DFT results

r2SCAN molecular dynamics run on clean (111)-oriented platinum surface, one impact of a neutral 6.8 eV Xe atom, incident at 45° from the normal, on a line that passes 1.72 Å from Pt at the top and 1.99 Å from Pt at the top, slab at 0 K (remark: not checked against measurements; one trajectory, not a mean) finished: number of ruptured substrate bonds in the final configuration = 0.00